Simulation summary

Formula	Symmetry	System	Functional	Result
HfCo₄Pt intermetallic	F4̄3m, cubic	-	LAK	N(E) within ~0.2 eV of E_F 1.024 states/eV per atom; spin polarization near the Fermi level -51.89 %; maximum site-projected spin moment 1.967 Bohr magnetons
YCuAl intermetallic	C2/m, monoclinic	on the lattice of YCuZn	DFT-r2SCAN	electron-phonon coupling constant λ 0.461; electron MFP at 300 K 4.812 nm
Sc₄GeSe₂P	P2/m, monoclinic	-	MACE-MPA-0 (machine-learned potential)	lowest zone-centre optic mode frequency (negative when imaginary) 97.62 cm-1
Ti₆Si₂P	P6̄2m, hexagonal	-	HISS	N(E) within ~0.2 eV of E_F 0.275 states/eV per atom